Relaxed structures from a DFT study of an N vacancy near the interface of Al2SiO5 on GaN(0001)

They can include metastable forms and reference structures, such as a clean host or a free molecule. Learned potentials proposed many of the starting structures, and made any amorphous part.

A periodic cell (Al30Ga75H4N74O76Si15, charge +2, net moment 1 μB), relaxed in r2SCAN:
274
Lattice="11.4785 0 0 -0.4415 11.47 0 0.5053 -0.5656 23.5528" pbc="T T T"
N 8.093 5.528 0.037
N 1.059 10.119 0.029
N 3.619 0.91 0.064
N 0.5 1.661 0.08
N 2.725 3.952 0.084
Ga 3.668 7.54 0.059
N 10.348 7.822 0.067
N 9.435 10.853 0.066
Ga 8.508 0.707 0.497
Ga 5.423 1.453 0.512
Ga 7.589 3.704 0.523
Ga 5.923 9.821 0.545
Ga 10.697 2.987 0.644
Ga 4.503 4.45 0.628
Ga 9.905 5.983 0.62
Ga 6.799 6.847 0.62
Ga 2.861 10.556 0.62
Ga 2.274 2.18 0.71
Ga 1.456 5.277 0.656
N 4.929 6.341 0.659
Ga 0.635 8.331 0.684
Ga 8.973 9.064 0.691
Ga -0.283 11.365 0.716
N 8.512 0.67 2.477
N 5.438 1.409 2.495
N 7.63 3.722 2.508
N 5.89 9.844 2.518
N 2.32 2.175 2.634
N 10.716 2.965 2.59
N 4.535 4.412 2.623
N 1.475 5.282 2.6
N 9.871 6.018 2.571
Ga 4.981 6.294 2.643
N 6.849 6.803 2.605
N 0.625 8.308 2.607
N 8.987 9.086 2.615
N 2.81 10.576 2.574
N -0.3 11.354 2.635
Ga 6.76 0.159 3.169
Ga 3.678 0.909 3.209
Ga 8.939 2.45 3.175
Ga 5.881 3.19 3.18
Ga 2.779 3.975 3.233
Ga 11.178 4.745 3.223
Ga 8.097 5.491 3.194
Ga 10.306 7.802 3.229
Ga 7.204 8.578 3.217
Ga 9.389 10.88 3.218
Ga 0.552 1.683 3.251
Ga 1.893 7.022 3.33
Ga 4.153 9.362 3.283
Ga 1.046 10.097 3.26
N 3.752 7.487 3.374
N 6.751 0.181 5.133
N 8.94 2.455 5.134
N 5.865 3.22 5.144
N 3.641 0.956 5.168
N 0.549 1.695 5.198
N 2.756 4.013 5.186
N 11.148 4.741 5.169
N 8.059 5.502 5.155
N 10.251 7.825 5.177
N 7.144 8.582 5.17
N 4.099 9.475 5.236
N 0.999 10.12 5.204
N 9.373 10.879 5.168
N 1.77 7.046 5.265
Ga 3.569 7.657 5.622
Ga 11.578 -0.09 5.838
Ga 8.502 0.687 5.804
Ga 5.413 1.425 5.798
Ga 2.311 2.204 5.832
Ga 10.694 2.965 5.804
Ga 7.627 3.716 5.796
Ga 4.516 4.398 5.832
Ga 9.844 6.031 5.796
Ga 6.814 6.807 5.822
Ga 8.933 9.1 5.814
Ga 5.859 9.891 5.845
Ga 1.414 5.26 5.852
Ga 0.513 8.359 5.872
Ga 2.742 10.667 5.873
N 3.657 7.546 7.639
N 5.392 1.449 7.742
N 7.611 3.721 7.74
N 4.507 4.497 7.745
N 9.829 6.032 7.733
N 6.71 6.79 7.737
N 11.562 -0.095 7.796
N 8.497 0.683 7.752
N 2.307 2.195 7.793
N 10.699 2.968 7.754
N 1.43 5.258 7.781
N 0.549 8.358 7.81
N 8.928 9.086 7.761
N 5.849 9.868 7.778
N 2.736 10.616 7.821
Ga 8.06 5.513 8.337
Ga 6.729 0.19 8.385
Ga 3.647 0.921 8.428
Ga 0.524 1.687 8.415
Ga 8.943 2.458 8.4
Ga 5.84 3.23 8.384
Ga 2.738 3.988 8.42
Ga 11.143 4.749 8.385
Ga 4.93 6.288 8.385
Ga 1.897 7.059 8.365
Ga 10.262 7.816 8.397
Ga 7.162 8.585 8.405
Ga 4.078 9.309 8.391
Ga 9.348 10.866 8.434
Ga 0.971 10.135 8.486
N 6.715 0.21 10.309
N 5.81 3.255 10.319
N 11.151 4.749 10.326
N 8.059 5.537 10.254
N 4.922 6.255 10.342
N 1.889 7.057 10.307
N 10.28 7.804 10.33
N 7.14 8.558 10.339
N 4.072 9.281 10.345
N 3.644 0.907 10.389
N 0.503 1.679 10.382
N 8.943 2.478 10.36
N 2.726 3.984 10.378
N 9.3 10.856 10.398
N 0.948 10.155 10.483
Ga 2.289 2.18 10.913
Ga 7.591 3.783 10.875
Ga 9.814 6.031 10.879
Ga 6.698 6.765 10.905
Ga 0.563 8.309 10.945
Ga 5.829 9.87 10.935
Ga 8.445 0.702 10.995
Ga 5.408 1.456 10.95
Ga 10.696 2.996 10.987
Ga 4.49 4.5 11.032
Ga 1.423 5.301 10.951
Ga 8.904 9.028 11.037
Ga 2.789 10.567 11.031
Ga 11.466 -0.079 11.063
Ga 3.628 7.523 11.103
H 9.048 8.821 12.539
O 7.563 3.813 12.721
O 9.764 5.667 12.72
O 6.791 6.375 12.689
O 5.937 10.289 12.668
O 5.472 1.808 12.809
O 2.259 1.946 12.782
O 1.157 5.47 12.839
O 0.855 8.156 12.782
O 3.153 10.317 12.806
O 11.03 0.35 12.914
O 8.337 1.04 12.874
O 11.119 3.146 12.887
O 4.124 4.127 12.875
O 3.524 7.09 12.88
Al 7.125 2.247 13.431
Al 0.587 1.738 13.499
Al 11.131 4.828 13.479
Al 8.163 5.427 13.526
Al 3.88 2.18 13.601
Al 2.076 6.722 13.757
Al 9.471 0.128 13.944
Si 0.415 8.828 14.193
Si 6.361 10.032 14.171
O 8.049 10.068 14.164
Al 6.273 6.998 14.292
O 1.107 10.298 14.334
Si 2.699 10.697 14.267
Si 4.174 4.748 14.394
O 3.738 0.717 14.644
O 8.046 7.001 14.649
O 10.376 8.826 14.573
O 5.863 8.596 14.688
O 5.463 5.551 14.844
O 8.723 4.455 14.884
O 2.856 5.524 15.034
Al 8.718 8.593 14.996
O 7.128 2.307 15.114
O 3.923 3.233 15.089
O 1.106 7.602 15.106
O 6.359 -0.327 15.227
O 0.865 1.688 15.155
O 11.187 5.239 15.25
O 9.793 0.684 15.531
O 3.268 10.099 15.713
Si 9.76 4.725 16.012
Al 4.98 0.015 16.149
Al 11.523 6.766 16.439
Al 0.943 0.745 16.534
Si 6.654 2.448 16.593
O 8.551 9.08 16.614
O 5.17 1.708 16.799
Al 3.415 2.514 16.755
O 10.103 3.348 16.826
O 1.758 3.505 16.919
Al 2.718 5.103 16.86
O 9.699 6.094 16.933
O 0.645 10.504 16.885
Al 9.421 1.239 17.086
O 2.642 0.917 17.158
O 6.613 3.928 17.188
Al 2.517 10.534 17.315
O 1.44 6.202 17.401
O 3.879 6.695 17.46
O 11.106 8.097 17.506
O 7.718 1.634 17.609
O 6.761 6.921 17.628
Al 11.692 3.225 17.66
O 3.931 3.989 17.693
O 11.338 1.393 17.898
O 4.176 10.799 17.897
Si 0.317 9.39 18.048
Si 8.24 9.627 18.063
O 9.48 -0.305 18.244
Al 8.488 6.747 18.195
O 1.971 9.049 18.226
Si 5.301 6.991 18.252
O 6.753 10.139 18.264
Al 2.436 7.338 18.379
Al 5.488 4.088 18.481
O 8.607 8.337 19.015
Al 5.258 9.984 18.992
O 11.36 4.193 19.066
O 4.814 8.272 19.168
Al 10.798 0.193 19.305
O 8.81 5.315 19.278
O 5.354 5.672 19.299
O 11.252 10.2 19.294
O 9.264 2.594 19.402
Al 7.577 2.014 19.453
O 6.09 2.932 19.646
Si 9.838 4.146 19.638
O 2.243 6.936 19.997
O 7.71 0.587 20.496
O 5.497 10.188 20.835
O 10.72 0.96 20.926
Al 5.568 6.048 20.992
O 6.383 7.558 21.213
O 1.735 -0.354 21.317
O 1.469 2.567 21.32
O 7.743 2.834 21.349
O 10.246 3.852 21.252
O 2.463 4.693 21.288
O 9.495 7.181 21.324
O 3.009 9.188 21.269
O 8.137 9.803 21.337
O 0.347 8.599 21.435
Al 4.67 8.63 21.443
Al 9.409 2.193 21.493
O 4.599 2.302 21.457
O 0.484 6.033 21.472
Si 2.351 6.313 21.463
Si 6.923 10.832 21.469
Si 6.106 3.011 21.593
Al 0.543 4.185 21.596
O 4.076 6.78 21.608
Al 8.031 8.091 21.564
Al 0.841 1.011 21.782
Al 3.129 3.143 21.788
O 5.854 4.598 21.763
Si 1.579 9.621 21.803
Si 10.974 7.291 21.874
H 4.087 0.38 22.595
H 8.631 4.973 22.569
H 9.933 10.227 22.598
N 7.231 -0.381 23.257
N 9.474 1.913 23.399
N 2.322 6.505 23.356
N 4.694 8.797 23.418
N 6.311 2.665 23.454
N 11.733 4.161 23.521
N 7.789 8.014 23.51

A periodic cell (Al30Ga75H4N74O76Si15, charge -4, net moment 1 μB), relaxed in r2SCAN:
274
Lattice="11.4785 0 0 -0.4415 11.47 0 0.5053 -0.5656 23.5528" pbc="T T T"
N 3.611 0.924 0.027
N 8.123 5.534 0.005
N 10.301 7.842 0.026
N 1.023 10.133 0.021
N 0.5 1.664 0.052
N 2.732 3.971 0.079
N 9.41 10.877 0.061
Ga 8.469 0.708 0.527
Ga 5.407 1.51 0.51
Ga 7.59 3.741 0.57
Ga 4.548 4.549 0.612
Ga 1.444 5.292 0.639
Ga 9.904 6.001 0.603
Ga 6.756 6.835 0.555
Ga 3.676 7.53 0.569
Ga 0.606 8.325 0.647
Ga 5.869 9.838 0.576
Ga 2.846 10.552 0.62
Ga 2.279 2.201 0.707
Ga 10.721 2.998 0.675
Ga 8.957 9.082 0.713
Ga -0.304 11.378 0.725
N 6.856 6.837 2.443
N 8.482 0.679 2.49
N 5.414 1.463 2.479
N 7.614 3.739 2.51
N 9.878 6.031 2.543
N 3.635 7.553 2.506
N 5.858 9.876 2.524
N 2.32 2.204 2.621
N 10.709 2.975 2.603
N 4.554 4.553 2.562
N 1.453 5.287 2.572
N 0.581 8.329 2.568
N 8.98 9.108 2.619
N 2.782 10.61 2.566
N -0.321 11.38 2.634
Ga 6.715 0.181 3.186
Ga 3.666 0.922 3.216
Ga 8.916 2.465 3.191
Ga 5.834 3.263 3.209
Ga 2.808 4.022 3.229
Ga 11.176 4.764 3.234
Ga 8.085 5.532 3.165
Ga 1.918 7.056 3.242
Ga 10.294 7.812 3.231
Ga 7.181 8.579 3.203
Ga 4.095 9.296 3.22
Ga 1.024 10.104 3.247
Ga 9.369 10.893 3.24
Ga 0.557 1.702 3.271
Ga 5.105 6.369 3.342
N 6.697 0.16 5.144
N 8.913 2.441 5.143
N 8.13 5.481 5.106
N 7.145 8.555 5.148
N 3.63 0.896 5.17
N 0.54 1.683 5.21
N 5.793 3.266 5.152
N 2.754 3.976 5.171
N 11.155 4.735 5.173
N 1.77 7.055 5.168
N 10.249 7.827 5.174
N 4.052 9.244 5.175
N 0.984 10.113 5.192
N 9.361 10.871 5.181
Ga 6.545 6.638 5.565
Ga 11.569 -0.101 5.84
Ga 8.465 0.666 5.794
Ga 5.38 1.479 5.781
Ga 2.329 2.207 5.817
Ga 10.678 2.963 5.792
Ga 7.57 3.743 5.755
Ga 1.444 5.256 5.8
Ga 9.831 6.028 5.779
Ga 3.648 7.29 5.804
Ga 0.531 8.338 5.836
Ga 8.888 9.068 5.796
Ga 5.804 9.806 5.783
Ga 2.771 10.56 5.83
Ga 4.487 4.796 5.862
N 5.37 1.447 7.742
N 7.589 3.725 7.728
N 9.816 6.035 7.736
N 6.664 6.787 7.676
N 11.55 -0.109 7.816
N 8.483 0.675 7.756
N 2.285 2.19 7.8
N 10.683 2.966 7.754
N 4.477 4.476 7.848
N 1.417 5.268 7.768
N 3.606 7.574 7.816
N 0.542 8.35 7.802
N 8.912 9.083 7.761
N 5.807 9.857 7.753
N 2.73 10.61 7.805
Ga 6.699 0.177 8.341
Ga 8.01 5.545 8.272
Ga 7.126 8.545 8.327
Ga 3.626 0.915 8.412
Ga 0.509 1.683 8.403
Ga 8.916 2.467 8.368
Ga 5.81 3.232 8.367
Ga 2.728 3.988 8.414
Ga 11.135 4.753 8.359
Ga 4.921 6.279 8.398
Ga 1.871 7.055 8.411
Ga 10.252 7.82 8.374
Ga 4.048 9.318 8.435
Ga 9.331 10.852 8.433
Ga 0.978 10.126 8.486
N 8.053 5.547 10.232
N 6.697 0.216 10.284
N 8.932 2.483 10.349
N 5.811 3.247 10.337
N 11.149 4.748 10.332
N 10.292 7.81 10.332
N 7.132 8.559 10.296
N 3.622 0.909 10.404
N 0.483 1.679 10.391
N 2.712 3.99 10.402
N 4.923 6.257 10.392
N 1.878 7.046 10.367
N 4.058 9.3 10.414
N 9.293 10.848 10.436
N 0.968 10.161 10.533
Ga 7.586 3.793 10.839
Ga 9.807 6.033 10.842
Ga 5.387 1.457 10.938
Ga 2.268 2.19 10.902
Ga 6.698 6.776 10.88
Ga 5.837 9.872 10.886
Ga 8.423 0.709 10.968
Ga 10.679 2.997 10.979
Ga 4.485 4.497 11.02
Ga 1.417 5.291 10.967
Ga 0.57 8.317 10.966
Ga 8.885 9.008 11.016
Ga 11.469 -0.078 11.079
Ga 3.635 7.52 11.125
Ga 2.807 10.589 11.132
H 8.95 8.647 12.509
O 6.012 10.298 12.617
O 7.557 3.855 12.705
O 9.779 5.696 12.717
O 6.836 6.439 12.691
O 5.425 1.818 12.818
O 2.211 2.104 12.784
O 0.974 8.176 12.807
O 8.312 1.102 12.859
O 11.077 3.172 12.923
O 4.148 4.176 12.928
O 1.183 5.47 12.89
O 3.575 7.107 12.934
O 3.315 10.479 12.921
O 11.05 0.39 12.96
Al 7.077 2.288 13.395
Al 0.59 1.791 13.53
Al 11.134 4.854 13.478
Al 8.173 5.448 13.493
Al 3.848 2.273 13.61
Al 2.129 6.707 13.786
Al 9.472 0.232 13.926
Si 6.435 10.092 14.113
O 8.122 10.132 14.057
Si 0.549 8.85 14.215
Al 6.344 7.07 14.287
Si 4.258 4.801 14.443
Si 2.863 10.838 14.4
O 10.49 8.911 14.498
O 1.319 10.248 14.456
O 8.12 7.068 14.637
O 3.441 0.938 14.692
O 5.944 8.671 14.689
O 8.698 4.517 14.898
O 5.54 5.634 14.861
Al 8.825 8.664 14.855
O 7.054 2.434 15.067
O 4.071 3.291 15.149
O 2.934 5.548 15.11
O 1.149 7.579 15.133
O 6.433 -0.255 15.156
O 0.758 1.721 15.212
O 11.177 5.271 15.262
O 9.683 0.786 15.522
O 3.53 10.298 15.863
Si 9.746 4.779 16.014
O 8.661 9.265 16.439
Al 0.094 6.759 16.457
Al 1.019 0.774 16.566
Si 6.612 2.446 16.559
Al 5.593 -0.344 16.657
Al 3.555 2.413 16.73
O 5.242 1.536 16.828
O 10.11 3.369 16.788
O 1.795 3.516 16.904
O 0.74 10.536 16.882
Al 2.793 5.065 16.956
O 9.694 6.122 16.962
Al 9.451 1.455 17.058
O 6.569 3.898 17.209
O 2.638 0.97 17.316
O 1.465 6.18 17.433
Al 2.641 10.643 17.415
O 7.692 1.574 17.485
O 11.152 8.124 17.472
Al 0.251 3.226 17.619
O 3.888 6.608 17.677
O 6.725 6.778 17.709
O 6.525 10.145 17.749
O 3.978 3.882 17.771
Si 8.141 9.722 17.842
O 11.312 1.388 17.867
Si 0.378 9.413 18.012
Al 8.435 6.73 18.242
O 2.019 9.058 18.228
O 4.199 10.826 18.225
O 9.334 -0.259 18.273
Si 5.332 6.9 18.496
Al 2.419 7.321 18.468
Al 5.54 4.073 18.598
O 8.423 8.448 18.819
O 11.327 4.101 19.056
O 9.193 2.519 19.204
O 4.968 8.317 19.204
Al 5.439 10.071 19.213
O 11.218 10.216 19.218
Al 10.732 0.181 19.259
O 8.841 5.28 19.253
Al 7.555 1.735 19.36
O 5.389 5.591 19.522
O 6.215 2.818 19.617
Si 9.784 4.036 19.582
O 7.045 0.113 19.955
O 2.062 6.94 20.066
O 10.696 0.913 20.908
O 5.366 10.01 21.06
O 10.148 3.717 21.198
O 9.4 7.359 21.241
O 1.749 -0.388 21.275
O 7.75 2.034 21.27
O 1.449 2.56 21.282
O 2.341 4.727 21.295
O 6.381 7.512 21.292
O 2.954 9.048 21.326
O 8.05 9.896 21.276
O 4.637 2.649 21.382
O 6.739 4.494 21.447
O 11.654 5.962 21.397
O 0.279 8.611 21.419
Si 6.275 2.955 21.507
Al 5.711 5.887 21.507
Si 2.488 6.349 21.499
O 4.096 6.691 21.453
Si 6.756 10.825 21.466
Al 9.479 2.103 21.637
Al 0.473 4.218 21.575
Al 4.628 8.448 21.564
Al 7.946 8.183 21.66
Al 0.866 0.987 21.76
Al 3.076 3.21 21.798
Si 10.876 7.298 21.826
Si 1.544 9.579 21.81
H 8.61 4.947 22.538
H 4.065 0.354 22.559
H 9.918 10.246 22.595
N 7.192 -0.319 23.223
N 2.332 6.521 23.326
N 6.345 2.703 23.38
N 9.493 1.922 23.476
N 11.718 4.153 23.491
N 5.509 5.729 23.476
N 7.77 8.076 23.536
N 4.653 8.737 23.481

A periodic cell (Al30Ga75H4N74O76Si15, charge -4, net moment 1 μB), relaxed in r2SCAN:
274
Lattice="11.4785 0 0 -0.4415 11.47 0 0.5053 -0.5656 23.5528" pbc="T T T"
N 3.588 0.938 0.017
N 8.077 5.545 0.048
N 10.269 7.842 0.033
N 7.23 8.613 0.02
N 0.997 10.137 0.015
N 0.478 1.665 0.058
N 2.705 3.978 0.074
N 9.383 10.866 0.074
Ga 8.451 0.708 0.532
Ga 5.388 1.509 0.504
Ga 3.624 7.554 0.515
Ga 7.57 3.739 0.58
Ga 4.52 4.551 0.614
Ga 1.417 5.298 0.634
Ga 9.872 6.002 0.616
Ga 6.691 6.824 0.629
Ga 0.575 8.332 0.643
Ga 5.842 9.834 0.577
Ga 2.82 10.566 0.601
Ga 2.257 2.211 0.71
Ga 10.701 3.002 0.679
Ga 8.923 9.072 0.736
Ga -0.329 11.378 0.728
N 3.535 7.623 2.421
N 8.469 0.676 2.494
N 5.403 1.456 2.47
N 7.605 3.734 2.519
N 6.735 6.803 2.543
N 5.838 9.871 2.525
N 2.748 10.641 2.545
N 2.304 2.219 2.625
N 10.697 2.978 2.605
N 4.534 4.549 2.561
N 1.432 5.294 2.567
N 9.837 6.03 2.558
N 0.531 8.344 2.564
N 8.928 9.09 2.644
N -0.348 11.383 2.638
Ga 6.706 0.174 3.186
Ga 3.652 0.937 3.21
Ga 8.912 2.459 3.196
Ga 5.828 3.253 3.196
Ga 2.799 4.035 3.24
Ga 11.158 4.769 3.237
Ga 8.042 5.528 3.198
Ga 1.871 7.075 3.219
Ga 10.261 7.809 3.243
Ga 7.129 8.551 3.246
Ga 4.06 9.332 3.185
Ga 1.003 10.112 3.241
Ga 9.346 10.88 3.247
Ga 0.546 1.705 3.273
Ga 4.894 6.413 3.36
N 6.727 0.125 5.144
N 8.954 2.418 5.147
N 5.867 3.174 5.131
N 8.159 5.456 5.131
N 4.049 9.336 5.139
N 3.639 0.919 5.164
N 0.574 1.69 5.212
N 2.859 4.031 5.187
N 11.2 4.733 5.176
N 1.791 7.069 5.151
N 10.255 7.818 5.186
N 7.106 8.463 5.191
N 0.984 10.118 5.186
N 9.362 10.843 5.189
Ga 3.712 7.385 5.617
Ga 11.575 -0.099 5.837
Ga 8.484 0.65 5.8
Ga 5.406 1.43 5.78
Ga 2.368 2.246 5.815
Ga 10.711 2.962 5.796
Ga 7.617 3.708 5.763
Ga 4.718 4.725 5.846
Ga 1.499 5.271 5.795
Ga 9.863 6.014 5.786
Ga 6.569 6.522 5.763
Ga 0.544 8.341 5.832
Ga 8.872 9.035 5.806
Ga 5.814 9.786 5.787
Ga 2.762 10.595 5.824
N 5.396 1.437 7.742
N 7.62 3.713 7.739
N 9.852 6.025 7.743
N 3.66 7.55 7.723
N 11.573 -0.11 7.814
N 8.507 0.666 7.762
N 2.314 2.191 7.797
N 10.712 2.963 7.758
N 4.513 4.472 7.837
N 1.453 5.265 7.761
N 6.729 6.786 7.784
N 0.572 8.347 7.798
N 8.938 9.077 7.771
N 5.834 9.847 7.758
N 2.752 10.605 7.799
Ga 6.723 0.168 8.345
Ga 8.063 5.521 8.313
Ga 3.651 0.909 8.411
Ga 0.539 1.68 8.399
Ga 8.948 2.455 8.375
Ga 5.84 3.222 8.375
Ga 2.766 3.988 8.403
Ga 11.175 4.749 8.36
Ga 4.951 6.273 8.396
Ga 1.925 7.055 8.373
Ga 10.284 7.812 8.376
Ga 7.162 8.556 8.366
Ga 4.072 9.294 8.407
Ga 9.358 10.846 8.435
Ga 1.001 10.123 8.48
N 6.723 0.211 10.286
N 5.838 3.241 10.342
N 11.181 4.745 10.333
N 8.09 5.533 10.262
N 1.915 7.046 10.341
N 10.321 7.803 10.332
N 7.162 8.562 10.33
N 3.648 0.903 10.402
N 0.511 1.674 10.388
N 8.962 2.474 10.354
N 2.743 3.987 10.395
N 4.947 6.253 10.392
N 4.082 9.289 10.394
N 9.319 10.842 10.441
N 0.992 10.157 10.524
Ga 5.411 1.45 10.941
Ga 2.296 2.188 10.896
Ga 7.615 3.78 10.852
Ga 9.843 6.029 10.855
Ga 6.725 6.769 10.882
Ga 5.855 9.87 10.893
Ga 8.449 0.703 10.971
Ga 10.71 2.993 10.978
Ga 4.512 4.493 11.021
Ga 1.451 5.292 10.956
Ga 0.603 8.31 10.95
Ga 8.921 9.004 11.03
Ga 11.496 -0.081 11.075
Ga 3.661 7.516 11.122
Ga 2.831 10.58 11.118
H 9.009 8.632 12.52
O 6.003 10.319 12.622
O 7.579 3.846 12.714
O 9.803 5.691 12.728
O 6.851 6.427 12.695
O 5.443 1.815 12.819
O 2.232 2.103 12.778
O 0.989 8.171 12.795
O 8.331 1.1 12.861
O 11.099 3.169 12.921
O 4.169 4.173 12.93
O 1.206 5.468 12.883
O 3.594 7.108 12.931
O 3.319 10.46 12.91
O 11.071 0.386 12.957
Al 7.094 2.281 13.401
Al 0.612 1.788 13.525
Al 11.161 4.849 13.478
Al 8.192 5.442 13.497
Al 3.864 2.268 13.608
Al 2.148 6.704 13.781
Al 9.493 0.231 13.923
O 8.137 10.13 14.037
Si 6.449 10.095 14.108
Si 0.563 8.842 14.204
Al 6.359 7.064 14.288
Si 4.271 4.796 14.446
Si 2.874 10.828 14.389
O 10.506 8.901 14.5
O 1.33 10.239 14.452
O 8.134 7.065 14.638
O 3.458 0.926 14.679
O 5.962 8.669 14.677
Al 8.837 8.664 14.844
O 8.702 4.515 14.909
O 5.549 5.633 14.868
O 7.065 2.432 15.073
O 4.077 3.284 15.149
O 2.944 5.542 15.108
O 1.165 7.573 15.123
O 6.456 -0.257 15.161
O 0.777 1.725 15.207
O 11.186 5.269 15.262
O 9.697 0.788 15.519
O 3.543 10.294 15.856
Si 9.755 4.778 16.018
Al 0.098 6.763 16.444
O 8.661 9.284 16.419
Al 1.029 0.79 16.57
Si 6.623 2.447 16.564
Al 5.601 -0.345 16.652
Al 3.57 2.416 16.733
O 5.252 1.537 16.828
O 10.117 3.373 16.802
O 1.791 3.519 16.919
O 0.747 10.551 16.876
Al 2.792 5.065 16.954
O 9.703 6.124 16.963
Al 9.457 1.445 17.058
O 6.575 3.899 17.215
O 2.651 0.975 17.312
O 1.464 6.182 17.424
O 11.158 8.135 17.45
Al 2.649 10.646 17.404
O 7.7 1.576 17.491
Al 0.25 3.234 17.644
O 3.886 6.614 17.676
O 6.722 6.783 17.715
O 6.531 10.144 17.748
O 3.984 3.887 17.765
Si 8.148 9.725 17.829
O 11.318 1.394 17.875
Si 0.382 9.422 17.998
Al 8.436 6.732 18.238
O 2.022 9.064 18.214
O 4.206 10.828 18.219
O 9.343 -0.255 18.262
Si 5.327 6.902 18.5
Al 2.413 7.326 18.457
Al 5.541 4.077 18.6
O 8.44 8.451 18.799
O 11.321 4.103 19.085
O 9.186 2.522 19.222
O 8.832 5.282 19.25
O 4.963 8.319 19.211
Al 5.444 10.074 19.207
O 11.22 10.216 19.209
Al 10.734 0.181 19.261
Al 7.551 1.738 19.368
O 5.38 5.593 19.524
O 6.204 2.816 19.618
Si 9.77 4.041 19.594
O 7.068 0.107 19.958
O 2.035 6.947 20.049
O 10.677 0.913 20.911
O 5.347 10.023 21.049
O 10.123 3.729 21.213
O 1.722 -0.384 21.273
O 7.73 2.041 21.279
O 1.428 2.561 21.287
O 2.318 4.728 21.28
O 9.368 7.339 21.255
O 6.352 7.513 21.3
O 2.923 9.053 21.312
O 8.027 9.864 21.297
O 4.62 2.66 21.381
O 11.646 5.973 21.401
O 4.064 6.694 21.446
O 0.242 8.617 21.423
Si 6.259 2.961 21.513
O 6.719 4.501 21.453
Al 5.682 5.889 21.517
Si 2.449 6.351 21.484
Al 4.602 8.457 21.538
Si 6.746 10.814 21.469
Al 9.46 2.109 21.64
Al 0.45 4.223 21.573
Al 7.918 8.156 21.697
Al 0.844 0.991 21.767
Al 3.055 3.216 21.794
Si 10.848 7.298 21.834
Si 1.514 9.581 21.803
H 4.043 0.378 22.549
H 8.541 4.982 22.581
H 9.892 10.225 22.608
N 7.176 -0.321 23.223
N 2.291 6.528 23.305
N 6.324 2.707 23.385
N 9.473 1.923 23.479
N 11.689 4.16 23.493
N 5.469 5.734 23.48
N 4.631 8.759 23.453
